We ran RPBE on Cu substituting for Si at the coincidence interface of B20 CoSi(001) with Ti-terminated TiN(111) (one solute atom per 1.15 nm², matched at 6:15 surface cells, rotated by 0°, TiN strained by 1.5% and -2.4%) (remark: not checked against measurements; an idealized interface, with no sites tried inside the TiN; the interface was relaxed in a higher electronic state) and found that its impurity segregation energy at the most favourable site with respect to a substitutional lattice site in bulk CoSi (negative = exothermic) is -0.55 eV.